Calculated properties

Crystal	System	Functional	Remark	Activation energy relative to the separately adsorbed reactants [eV]
reaction MoHCp(CO)3* + O* → MoHCp(CO)2* + CO2* on Mo(110) precovered with 11.4 O per nm²	lateral cell area: 1.75 nm²	optB88-vdW//rev-vdW-DF2	the same calculation in rev-vdW-DF2 missed its lab check on clean surfaces' barriers; a bond is so stretched that an adsorbate may be little more than its pieces; it may split as it lands; the layer rearranges into a lower form than its reference; the layer has a lower arrangement that the search missed; the barrier may be far too high, as the path may not begin at the reactant's lowest pose; the layer rearranges into a higher form than its reference, and a lower one may exist	2.61